Crystal; System; Functional; Wiberg bond order from Hf to the ligand's O on N; Wiberg bond index between Hf and the ligand's carbonyl O; Hf–OH Wiberg bond index (min); Largest Hf–hydroxide Wiberg bond order
[Hf(C2H3NO2)(OH)4]²⁻(aq); "distorted octahedral, singlet, ligand bound by 1 O on N and 1 carbonyl O; ligand, in any protonation state: acetohydroxamate"; ωB97M-V/SMD//B3LYP-D4 with no outer waters; 0.61; 0.46; 0.63; 0.70